amorphous In-Ga-Zn oxide (In:Ga:Zn = 5:1:6), Zn atom (bonded to 3 O; to 4 O without the defect; 1.52 Å from the defect) at an O vacancy (charge 0; the missing O was bonded to 4 Zn; nearest metals Zn at 1.5 Å, Zn at 1.6 Å, Zn at 1.7 Å, Zn at 2.9 Å and Zn at 3.2 Å) | HSE06 on r2SCAN geometries (remark: such values missed their lab check; a learned potential made the glass; the sign means little, as η is near 1) | quadrupole coupling C_Q of ⁶⁷Zn -9.7 MHz
a-InGaZnO (In:Ga:Zn = 1:4:1), Zn atom (bonded to 4 O; 3.45 Å from the defect) at an O vacancy (charge 0; the missing O was bonded to 1 In, 1 Ga and 1 Zn; nearest metals In at 2.3 Å, Zn at 2.3 Å, Ga at 2.6 Å, Ga at 2.6 Å and Zn at 3.2 Å) | LAK on r2SCAN geometries (remark: such values missed their lab check; a learned potential made the glass; it may ionize in a larger cell; includes a lasting rearrangement of the glass) | quadrupole coupling C_Q of ⁶⁷Zn -5.3 MHz
amorphous Ga-Zn oxide (Ga:Zn = 1:2), Zn atom (bonded to 4 O at 1.89 to 2.09 Å), defect-free, quenched sample 4 | r2SCAN with semicore states (remark: such values missed their lab check; a learned potential made the glass) | quadrupole coupling C_Q of ⁶⁷Zn 25.2 MHz
amorphous In-Ga-Zn oxide (In:Ga:Zn = 1:1:4), Zn atom (bonded to 4 O; 3.89 Å from the defect) at an O vacancy (charge 0; the missing O was bonded to 2 Ga and 2 Zn; nearest metals Ga at 1.5 Å, Ga at 1.6 Å, Zn at 2.5 Å, Zn at 2.8 Å and Zn at 3.3 Å) | r²SCAN (remark: such values missed their lab check; a learned potential made the glass; includes a lasting rearrangement of the glass) | quadrupole coupling C_Q of ⁶⁷Zn -11.2 MHz | field-gradient asymmetry η 0.76
a-InGaZnO (In:Ga:Zn = 2:1:3), Zn atom (bonded to 4 O; 3.07 Å from the defect) at an O vacancy holding one H (charge -1; as H on metal; the missing O was bonded to 2 In, 1 Ga and 1 Zn; nearest metals In at 2.0 Å, In at 2.2 Å, Zn at 2.5 Å, Ga at 3.0 Å and Zn at 3.1 Å) | HSE06 on r2SCAN geometries (remark: such values missed their lab check; a learned potential made the glass; metals trap two of the electrons, and in HSE06 such forms are almost never as stable as charge +1) | quadrupole coupling C_Q of ⁶⁷Zn -17.5 MHz
amorphous Ga-Zn oxide (Ga:Zn = 1:1), Zn atom (bonded to 4 O; 2.90 Å from the defect) (the higher in coupling of 2 such) at interstitial H (charge -1; as H on metal; nearest metals Zn at 1.6 Å, Zn at 1.8 Å, Ga at 2.8 Å, Zn at 2.9 Å and Zn at 2.9 Å) | r²SCAN (remark: such values missed their lab check; a learned potential made the glass; usually not the lowest form at this charge; the sign means little, as η is near 1) | quadrupole coupling C_Q of ⁶⁷Zn 29.8 MHz | field-gradient asymmetry η 0.91
a-InGaZnO (In:Ga:Zn = 2:1:1), Zn atom (bonded to 5 O; to 4 O without the defect; 3.43 Å from the defect) at an O vacancy with one H 2.2 Å away (charge -1; as H on metal; the missing O was bonded to 1 In and 2 Ga; the metals nearest to the vacant site are Ga at 1.0 Å, Ga at 1.8 Å, In at 2.7 Å, In at 3.0 Å and Zn at 3.4 Å) | HSE06 on r2SCAN geometries (remark: such values missed their lab check; a learned potential made the glass; metals trap two of the electrons, and in HSE06 such forms are almost never as stable as charge +1) | quadrupole coupling C_Q of ⁶⁷Zn -29.5 MHz
amorphous Ga-Zn-O with Ga:Zn = 1:5, Zn atom (bonded to 5 O at 2.01 to 2.24 Å), defect-free quenched configuration #3 | LAK on r2SCAN geometries (remark: such values missed their lab check; a learned potential made the glass) | quadrupole coupling C_Q of ⁶⁷Zn 9.2 MHz
low-density a-InGaZnO$_{4}$ (ρ = 5.53 g/cm³), Zn atom (bonded to 4 O; 3.25 Å from the defect) at an O vacancy holding two H (charge 0; as two H on metals; the missing O was bonded to 3 In and 1 Ga; nearest metals Ga at 1.9 Å, In at 2.3 Å, In at 2.4 Å, In at 2.8 Å and Zn at 3.3 Å) | LAK on r2SCAN geometries (remark: such values missed their lab check; a learned potential made the glass; includes a lasting rearrangement of the glass) | quadrupole coupling C_Q of ⁶⁷Zn 23.5 MHz
amorphous In-Zn oxide (In:Zn = 1:1), Zn atom (bonded to 4 O; 2.30 Å from the defect) at interstitial H (charge -1; as a hydroxyl; nearest metals Zn at 2.3 Å, In at 2.5 Å, Zn at 2.5 Å, Zn at 2.7 Å and In at 3.0 Å) | HSE06 on r2SCAN geometries (remark: such values missed their lab check; a learned potential made the glass; it may ionize in a larger cell; metals trap two of the electrons, and in HSE06 such forms are almost never as stable as charge +1; includes a lasting rearrangement of the glass) | quadrupole coupling C_Q of ⁶⁷Zn -24.3 MHz
amorphous In-Zn-O with In:Zn = 1:3, Zn atom (bonded to 4 O; 3.88 Å from the defect) at an O vacancy holding one H (charge +1; as H on metal; the missing O was bonded to 3 In and 1 Zn; nearest metals In at 2.0 Å, In at 2.3 Å, Zn at 2.6 Å, In at 2.7 Å and In at 3.6 Å) | LAK on r2SCAN geometries (remark: such values missed their lab check; a learned potential made the glass; the sign means little, as η is near 1) | quadrupole coupling C_Q of ⁶⁷Zn 23.3 MHz
a-InGaZnO (In:Ga:Zn = 5:1:3), Zn atom (bonded to 5 O; 3.11 Å from the defect) at interstitial H (charge +1; as a hydroxyl; nearest metals In at 2.5 Å, In at 2.6 Å, Zn at 2.6 Å, In at 2.7 Å and Zn at 2.7 Å) | LAK on r2SCAN geometries (remark: such values missed their lab check; a learned potential made the glass) | quadrupole coupling C_Q of ⁶⁷Zn -20.6 MHz
amorphous In-Zn-O with In:Zn = 1:5, Zn atom (bonded to 4 O; 3.82 Å from the defect) at interstitial H (charge -1; as a hydroxyl; nearest metals Zn at 2.2 Å, Zn at 2.3 Å, Zn at 2.4 Å, Zn at 2.4 Å and Zn at 2.5 Å) | r²SCAN (remark: such values missed their lab check; a learned potential made the glass; metals trap two of the electrons, and in HSE06 such forms are almost never as stable as charge +1; includes a lasting rearrangement of the glass) | quadrupole coupling C_Q of ⁶⁷Zn 23.0 MHz | field-gradient asymmetry η 0.22
a-InGaZnO (In:Ga:Zn = 1:1:2), Zn atom (bonded to 4 O; 3.36 Å from the defect) at an O vacancy holding two H (charge 0; as two H on metals; the missing O was bonded to 2 In and 2 Zn; nearest metals Zn at 1.8 Å, In at 2.2 Å, In at 2.4 Å, Zn at 2.6 Å and Ga at 3.3 Å) | HSE06 on r2SCAN geometries (remark: such values missed their lab check; a learned potential made the glass) | quadrupole coupling C_Q of ⁶⁷Zn -12.2 MHz
amorphous In-Ga-Zn oxide (In:Ga:Zn = 2:3:1), Zn atom (bonded to 5 O at 2.01 to 2.19 Å), defect-free, quenched sample 3 | LAK on r2SCAN geometries (remark: such values missed their lab check; a learned potential made the glass) | quadrupole coupling C_Q of ⁶⁷Zn -9.6 MHz
amorphous In-Zn-O with In:Zn = 1:2, Zn atom (bonded to 4 O; 3.40 Å from the defect) at interstitial H (charge +1; as a hydroxyl; nearest metals Zn at 2.5 Å, In at 2.6 Å, Zn at 2.6 Å, Zn at 2.6 Å and In at 3.0 Å) | r²SCAN (remark: such values missed their lab check; a learned potential made the glass; includes a lasting rearrangement of the glass) | quadrupole coupling C_Q of ⁶⁷Zn 19.4 MHz | field-gradient asymmetry η 0.16
a-InGaZnO (In:Ga:Zn = 3:1:1), Zn atom (bonded to 4 O at 1.91 to 2.01 Å), defect-free quenched configuration #6 | r2SCAN with semicore states (remark: such values missed their lab check; a learned potential made the glass) | quadrupole coupling C_Q of ⁶⁷Zn 17.1 MHz
amorphous In-Ga-Zn oxide (In:Ga:Zn = 1:2:1), Zn atom (neighbours O at 1.94, 2.00 and 2.13 Å; H at 1.54 Å; nearest metal Zn at 2.83 Å; 1.54 Å from the defect) at an O vacancy with one H 3.9 Å away (charge -1; as H on metal; the missing O was bonded to 2 Ga and 1 Zn; the metals nearest to the vacant site are Ga at 1.3 Å, Ga at 2.1 Å, In at 2.1 Å, Ga at 3.3 Å and Ga at 3.4 Å) | r²SCAN (remark: such values missed their lab check; a learned potential made the glass; metals trap two of the electrons, and in HSE06 such forms are almost never as stable as charge +1; the sign means little, as η is near 1) | quadrupole coupling C_Q of ⁶⁷Zn -27.3 MHz | field-gradient asymmetry η 0.99
amorphous In-Ga-Zn oxide (In:Ga:Zn = 1:3:6), Zn atom (bonded to 4 O; 3.52 Å from the defect) at an O vacancy (charge +2; the missing O was bonded to 1 Ga and 3 Zn; nearest metals Zn at 2.0 Å, Zn at 2.1 Å, Zn at 2.1 Å, Ga at 2.5 Å and Zn at 3.2 Å) | LAK on r2SCAN geometries (remark: such values missed their lab check; a learned potential made the glass) | quadrupole coupling C_Q of ⁶⁷Zn 18.0 MHz
amorphous In-Ga-Zn oxide (In:Ga:Zn = 2:1:2), Zn atom (bonded to 4 O; 3.74 Å from the defect) at an O vacancy with one H 2.2 Å away (charge -1; as H on metal; the missing O was bonded to 3 In and 1 Ga; the metals nearest to the vacant site are Ga at 1.6 Å, In at 2.2 Å, In at 2.5 Å, In at 2.5 Å and Ga at 3.4 Å) | r²SCAN (remark: such values missed their lab check; a learned potential made the glass; it may ionize in a larger cell; metals trap two of the electrons, and in HSE06 such forms are almost never as stable as charge +1) | quadrupole coupling C_Q of ⁶⁷Zn 16.2 MHz | field-gradient asymmetry η 0.50
amorphous In-Ga-Zn oxide (In:Ga:Zn = 1:3:2), Zn atom (neighbours O at 1.90, 1.95, 2.00 and 2.03 Å; nearest metal Zn at 2.88 Å; 3.94 Å from the defect) at interstitial H (charge +1; as a hydroxyl; nearest metals Zn at 2.3 Å, Ga at 2.3 Å, Zn at 2.8 Å, Ga at 2.9 Å and Ga at 3.0 Å) | LAK on r2SCAN geometries (remark: such values missed their lab check; a learned potential made the glass; includes a lasting rearrangement of the glass) | quadrupole coupling C_Q of ⁶⁷Zn -24.3 MHz | field-gradient asymmetry η 0.17
amorphous In-Zn oxide (In:Zn = 5:1), Zn atom (bonded to 5 O at 1.98 to 2.36 Å), defect-free, quenched sample 6 | r2SCAN with semicore states (remark: such values missed their lab check; a learned potential made the glass) | quadrupole coupling C_Q of ⁶⁷Zn -25.0 MHz
amorphous Ga-Zn-O with Ga:Zn = 5:1, Zn atom (bonded to 4 O and 1 H; to 4 O without the defect; 1.72 Å from the defect) at an O vacancy with one H 2.4 Å away (charge -1; as H on metal; the missing O was bonded to 3 Ga; the metals nearest to the vacant site are Ga at 1.5 Å, Ga at 1.7 Å, Ga at 2.1 Å, Ga at 3.1 Å and Zn at 3.4 Å) | r²SCAN (remark: such values missed their lab check; a learned potential made the glass; metals trap two of the electrons) | quadrupole coupling C_Q of ⁶⁷Zn 17.4 MHz | field-gradient asymmetry η 0.26
amorphous In-Ga-Zn oxide (In:Ga:Zn = 3:2:1), Zn atom (bonded to 5 O; 3.33 Å from the defect) at interstitial H (charge +1; as a hydroxyl; nearest metals Ga at 2.2 Å, Ga at 2.4 Å, Zn at 2.5 Å, In at 3.0 Å and In at 3.0 Å) | HSE06 on r2SCAN geometries (remark: such values missed their lab check; a learned potential made the glass) | quadrupole coupling C_Q of ⁶⁷Zn -31.9 MHz